HSE06 hybrid DFT predicts that FeGeSbO6 [P-31c] has a maximum on-site magnetic moment of 4.14 Bohr magnetons, a saturation magnetisation μ_0M_s of 0.00 T and an energy of the lowest non-ferromagnetic order relative to the ferromagnetic state of -16 meV per magnetic atom.
r2SCAN meta-GGA gives ZrPd<sub>5</sub>Si [No. 123] (remark: −0.76 eV on another face) a hydrogen adsorption energy calculated with the r²SCAN functional of -0.41 eV.
G₀W₀@r2SCAN (with r2SCAN's spin-orbit coupling added) predicts that W(N<sub>3</sub>)<sub>6</sub> [No. 147] has a theoretical lowest direct G₀W₀ quasiparticle gap including SOC of 3.50 eV and a theoretical direct QP gap minus fundamental QP gap (G_0W_0, SOC included) of 0.02 eV.
DD-RSH-CAM with spin-orbit coupling gives half-Heusler ZrPdSn a theoretical energy gap of 0.48 eV.
the study of doping limits (r2SCAN+rVV10, against HSE06's band edges) predicts that Tl<sub>2</sub>CdSnTe<sub>4</sub> [No. 121] has an E<sub>CBM</sub> − E<sub>pin</sub> for n-type doping of 0.047 eV.
r2SCAN meta-GGA predicts that Cu2SBr [I-42d] has a density of 4.96 g/cm3, an energy above the lowest-energy combination of other phases of 11 meV per atom, a crystal binding energy relative to isolated atoms of 3.36 eV/atom and a Fermi-level density of states of 0.81 per eV per atom.
r2SCAN meta-GGA predicts that CsSc<sub>3</sub>Te<sub>4</sub> [No. 194] has a net magnetic moment μ of 0.00 μ_B/atom.
DFT (PBEsol) predicts that Y<sub>6</sub>In<sub>2</sub>O [No. 225] has a formation energy of -0.96 eV/atom.